| Crystal | System | Functional | Remark | Relaxation volume in charge state -1 with the Fermi level at the valence band maximum [Å3] | Relaxation volume in charge state -1 with the Fermi level at the conduction band minimum [Å3] | Sensitivity of the defect formation energy to biaxial tensile strain in the (001) plane, charge state -1, electron chemical potential at the VBM [meV/%] | Change in formation energy per unit tensile strain under uniaxial stress along [100] of the tetragonal cell, charge state -1, Fermi level at the valence band maximum [meV/%] |
|---|---|---|---|---|---|---|---|
| CuAu-type In0.5Ga0.5As | gold incorporated on the gallium sublattice (AuGa), chemically ordered alloy, most stable configuration at every charge state | DFT-HSE06 | not checked against measurements | 3.7 | -12.9 | -52 | -25 |